{"compound": "hexagonal LaPdAs", "space_group": "P-6m2", "method": "AM05", "remark": "without LO-TO splitting", "highest optical phonon frequency at Γ [cm-1]": 219}
{"compound": "Zn2SnSe4", "space_group": "I-4", "method": "MACE-MPA-0 (machine-learned potential)", "remark": "without LO-TO splitting", "highest optical phonon frequency at Γ [cm-1]": 212}
{"compound": "orthorhombic TaNbNiAl5", "space_group": "Pmm2", "method": "MACE-MPA-0 (machine-learned potential)", "remark": "without LO-TO splitting", "highest optical phonon frequency at Γ [cm-1]": 381}
{"compound": "cubic ZrRuCoMg", "space_group": "F-43m", "method": "MACE-MPA-0 (machine-learned potential)", "remark": "without LO-TO splitting", "highest optical phonon frequency at Γ [cm-1]": 304}
{"compound": "orthorhombic NiAg2Cu5", "space_group": "Pmmm", "method": "PET-OMat-S (machine-learned potential)", "remark": "without LO-TO splitting", "highest optical phonon frequency at Γ [cm-1]": 248}
{"compound": "hexagonal La12CoAuIn4", "space_group": "P-62m", "method": "GGA-PBEsol", "remark": "without LO-TO splitting", "highest optical phonon frequency at Γ [cm-1]": 136}
{"compound": "tetragonal NaReO4", "space_group": "I41/amd", "method": "GGA-PBEsol", "remark": "without LO-TO splitting", "highest optical phonon frequency at Γ [cm-1]": 993}
{"compound": "orthorhombic BaPb3S4", "space_group": "Cmmm", "method": "AM05", "remark": "without LO-TO splitting", "highest optical phonon frequency at Γ [cm-1]": 245}
{"compound": "MgSc2Fe", "space_group": "P4/mmm", "method": "GGA-PBEsol", "remark": "without LO-TO splitting", "highest optical phonon frequency at Γ [cm-1]": 284}
{"compound": "tetragonal Re2Co2Pd2GaAl", "space_group": "P-4m2", "method": "GGA-PBEsol", "remark": "without LO-TO splitting", "highest optical phonon frequency at Γ [cm-1]": 329}
{"compound": "hexagonal TaMoN2", "space_group": "P-6m2", "method": "GGA-PBEsol", "remark": "without LO-TO splitting", "highest optical phonon frequency at Γ [cm-1]": 588}
{"compound": "C10H20MgO12", "space_group": "P-1", "method": "rVV10", "remark": "without LO-TO splitting", "highest optical phonon frequency at Γ [cm-1]": 3432}
{"compound": "monoclinic Sc3PSe2", "space_group": "C2/c", "method": "MACE-MPA-0 (machine-learned potential)", "remark": "without LO-TO splitting", "highest optical phonon frequency at Γ [cm-1]": 324}
{"compound": "tetragonal CuAgSb2N4", "space_group": "I-4", "method": "GGA-PBEsol", "remark": "without LO-TO splitting", "highest optical phonon frequency at Γ [cm-1]": 634}
{"compound": "Ag6InSb", "space_group": "I4/mmm", "method": "GGA-PBEsol", "remark": "without LO-TO splitting", "highest optical phonon frequency at Γ [cm-1]": 143}
{"compound": "InCuPbS3", "space_group": "Ama2", "method": "PET-OMat-S (machine-learned potential)", "remark": "without LO-TO splitting", "highest optical phonon frequency at Γ [cm-1]": 293}
{"compound": "ScCrB4", "space_group": "Cmmm", "method": "PET-OMat-S (machine-learned potential)", "remark": "without LO-TO splitting", "highest optical phonon frequency at Γ [cm-1]": 994}
{"compound": "rhombohedral CoIn2TiO6", "space_group": "R3", "method": "CHGNet 0.3.0 (machine-learned potential)", "remark": "without LO-TO splitting", "highest optical phonon frequency at Γ [cm-1]": 581}
{"compound": "Ru5CoPd3Pt", "space_group": "Pmm2", "method": "MACE-MPA-0 (machine-learned potential)", "remark": "without LO-TO splitting", "highest optical phonon frequency at Γ [cm-1]": 194}
{"compound": "tetragonal AgPS2", "space_group": "P4mm", "method": "PBEsol+D3(BJ)", "remark": "without LO-TO splitting", "highest optical phonon frequency at Γ [cm-1]": 478}
{"compound": "CoSnH6", "space_group": "R-3", "method": "GGA-PBEsol", "remark": "without LO-TO splitting", "highest optical phonon frequency at Γ [cm-1]": 1846}
{"compound": "TiCoPtZn", "space_group": "F-43m", "method": "PET-OMat-S (machine-learned potential)", "remark": "not the ground state; without LO-TO splitting", "highest optical phonon frequency at Γ [cm-1]": 228}
{"compound": "hexagonal VNiGe", "space_group": "P-6m2", "method": "SevenNet-l3i5 (machine-learned potential)", "remark": "without LO-TO splitting", "highest optical phonon frequency at Γ [cm-1]": 314}
{"compound": "cubic TiTaW4", "space_group": "F-43m", "method": "SevenNet-0 (machine-learned potential)", "remark": "without LO-TO splitting", "highest optical phonon frequency at Γ [cm-1]": 206}